DFT results

According to DFT (r2SCAN), a thin (001)-oriented layer of SrZn (≈12 Å thick, Zn → Si substitution at the outermost Zn sites) (remark: doubtful: the cells may differ in a second way, such as a distortion that only some of them made, so their differences needn't come from the stated change) has a work function Φ of 2.35 eV.
According to hybrid DFT (HSE06), a freestanding sheet of CaSn₂Br₆ (C2/m, no. 12) (number of layers: 2) (remark: doubtful) has a harmonic average of the effective mass of holes over crystal directions of 1.754 mₑ.